DFT results

Formula & Symmetry & Case & Theory & Remark & Result \\
\hline
WOCl4 adsorbed on Si-terminated tetragonal WSi2(112) precovered with 3.2 N(CH3)2 per nm² & - & 1.24 nm² cell & RPBE//rev-vdW-DF2 & the same calculation in rev-vdW-DF2 missed its lab check on clean surfaces & binding energy to the surface (negative if bound) 0.28 eV \\
4H-SiC & P6$_3$mc, #186 & substitutional Nb impurity at the Si site, 4H polytype, charge 0, spin 1/2, on the quasi-cubic site of Si, about C1 symmetry, nucleus: Si with 4 C at 1.86 to 1.89 Å, 3.21 Å from the atom with the most spin & PBEsol on HSE06 geometries & not fully relaxed; the isotropic part lacks core polarization & ²⁹Si a$_{iso}$ -57.1 MHz; anisotropic ²⁹Si hyperfine constant b (A∥ = a + 2b) -2.27 MHz \\
O-deficient site (V_O) with added H close to the a-HfO$_2$/a-SiO$_2$ interface & - & 5.5 Å into the amorphous HfO2 from interface 1 & DFT-HSE06 & one site in one model; a lower structure may be missing; the passivant doesn't stay bonded at the defect; not checked against measurements & energy required to remove the H atom to a free neutral atom at fixed defect charge +2 1.84 eV; detachment energy of hydrogen as a free atom when the Fermi level lies at the valence band edge of amorphous HfO$_2$ 5.84 eV; energy gain on capture of a free H atom (positive if bound), Fermi level at the centre of the a-HfO$_2$ gap 3.06 eV \\
non-crystalline InGaZnO$_4$ & - & O atom (neighbours Ga at 2.01 Å (which has 5 O), Ga at 2.02 Å (6 O), In at 2.15 Å (6 O), Zn at 2.18 Å (4 O); 2.83 Å from the defect) at an O vacancy holding one H (charge 0; as H on metal; the missing O was bonded to 1 In, 1 Ga and 1 Zn; nearest metals Ga at 1.9 Å, Zn at 1.9 Å, In at 2.5 Å, Ga at 2.6 Å and In at 2.9 Å) & DFT-r2SCAN & a learned potential made the glass; it may ionize in a larger cell; this form is never the stable one in HSE06 & N$_s$↑ − N$_s$↓ in the atom's PAW sphere 0.007 electrons; atomic p spin population (PAW sphere) 0.052 electrons \\